Crystal & Case & Method & Remark & Average ECN of In & Average bond length d$_{avg}$ at the In site [Å] & ⟨q$_{Bader}$⟩ of In [e] & min. In–In pair distance [Å] & Distance from the O vacancy to the nearest In atom [Å] & Bond-vector change averaged over bonds far from the dopants [Å] \\
\hline
a free-standing (100) film of 6 cation layers cut from polar orthorhombic (Pca21) ZrO2 & polar axis c, 1×2 cell, bare, doped with 2 In for Zr and 1 O vacancy per 51 Å² cell, dopants in the second cation layer & r²SCAN+rVV10 & not checked against measurements & 5.25 & 2.132 & 1.96 & 3.47 & 1.94 & 0.03 \\